Simulation summary

Formula	Space group	Case	Functional	Remark	Result	experiment
YCo5	P6/mmm	-	WC	-	density of states within about 0.2 eV of the Fermi level 1.528 states/eV per atom; spin polarisation near the Fermi level -76.61 %; largest spin moment on one atom 1.449 μB	ordered moment = 1.77 μB (CaCu5 type, for Co, 2c site, neutron diffraction)
TaWCSi	#160	-1% biaxial strain in the (0001) plane	LDA	-	density of states within about 0.2 eV of the Fermi level 0.730 states/eV per atom; mean Fermi velocity 4.155 10⁵ m/s	-
Co5Pd3	#12	-3% uniaxial strain along [010]	vdW-DF-cx	-	density of states within about 0.2 eV of the Fermi level 1.026 states/eV per atom; spin polarisation near the Fermi level -73.39 %; largest spin moment on one atom 1.817 μB	-
Ge2SiC	#115	-1% biaxial strain in the (100) plane	PBEsol	-	density of states within about 0.2 eV of the Fermi level 0.072 states/eV per atom; energy relative to the unstrained cell 2.382 meV/atom; mean in-plane stress, positive in tension -2.262 GPa	-
Fe6PtAu	#123	-	PBEsol	-	density of states within about 0.2 eV of the Fermi level 0.996 states/eV per atom; spin polarisation near the Fermi level -59.63 %; largest spin moment on one atom 2.659 μB	-
WVS2Se2	#156	-	LDA	-	density of states within about 0.2 eV of the Fermi level 0.496 states/eV per atom; spin polarisation near the Fermi level -13.90 %; largest spin moment on one atom 0.342 μB	-
L10 NiFe	#123	-0.75% biaxial strain in the (001) plane	AM05	-	density of states within about 0.2 eV of the Fermi level 0.634 states/eV per atom; mean Fermi velocity 4.577 10⁵ m/s; spin polarisation near the Fermi level -35.43 %; largest spin moment on one atom 2.559 μB	unstrained Fe0.5Ni0.5 (alloy, Fm-3m): ordered moment = 2.54 μB (single crystal, for Fe, 300 K, disordered, neutron scattering)
Ge	#194	-	rev-vdW-DF2	-	density of states within about 0.2 eV of the Fermi level 0.452 states/eV per atom	-
ordered Si0.5Ge0.5	#119	-	PBE	-	density of states within about 0.2 eV of the Fermi level 0.357 states/eV per atom	-
TaTiSi4	#22	on the lattice of ZrTiSi4	PBE	-	density of states within about 0.2 eV of the Fermi level 0.289 states/eV per atom	-
TiMoSe2Te2	#187	-	LAK	-	density of states within about 0.2 eV of the Fermi level 0.395 states/eV per atom	-
Au3Ag3Bi2	#25	-	r2SCAN	-	density of states within about 0.2 eV of the Fermi level 0.329 states/eV per atom	-
δ-TaN	#225	-	optB88-vdW	-	density of states within about 0.2 eV of the Fermi level 0.377 states/eV per atom; mean Fermi velocity 10.14 10⁵ m/s	-
Ga3NPAs	#8	+2% biaxial strain in the (001) plane, other dimensions held	PBEsol	-	density of states within about 0.2 eV of the Fermi level 0.015 states/eV per atom; energy relative to the unstrained cell 9.493 meV/atom; mean in-plane stress, positive in tension 4.204 GPa	-
Ta2NbN3	P-6	-	revPBE	doubtful	density of states within about 0.2 eV of the Fermi level 0.110 states/eV per atom	-
Ag3BO3	#155	+2.4% uniaxial strain along [0001]	LDA	doubtful: the average over energy may be far from the value at the Fermi level itself, and can even change the other way	density of states within about 0.2 eV of the Fermi level 0.242 states/eV per atom	-
FeRhGe	#189	+4.5% shear strain between [11-20] and [1-100]	PBEsol	-	density of states within about 0.2 eV of the Fermi level 0.711 states/eV per atom; spin polarisation near the Fermi level -61.03 %; largest spin moment on one atom 2.686 μB; energy relative to the unstrained cell 4.600 meV/atom; shear stress 2.332 GPa	-
NiCuAl4	P4/mmm	-	LDA	-	density of states within about 0.2 eV of the Fermi level 0.362 states/eV per atom	-
CoNi3GeSi3	#6	-	r2SCAN	doubtful: the average over energy may be far from the value at the Fermi level itself, and can even change the other way	density of states within about 0.2 eV of the Fermi level 0.260 states/eV per atom	-
BaSrRu2O6	#44	-	AM05	-	density of states within about 0.2 eV of the Fermi level 0.752 states/eV per atom; spin polarisation near the Fermi level 0.69 %; largest spin moment on one atom 0.757 μB	-
CdMg2Sb2	P-3m1	-	r2SCAN	-	density of states within about 0.2 eV of the Fermi level 0.098 states/eV per atom	-
ordered ZrTe1.5Se0.5	-	freestanding sheet	LDA	-	density of states within about 0.2 eV of the Fermi level 0.230 states/eV per atom	-
Ni5Mg4Ga	#83	-	r2SCAN	-	density of states within about 0.2 eV of the Fermi level 0.563 states/eV per atom	-
ordered In0.5Ga0.5Te	#123	-	SCAN	-	density of states within about 0.2 eV of the Fermi level 0.411 states/eV per atom	-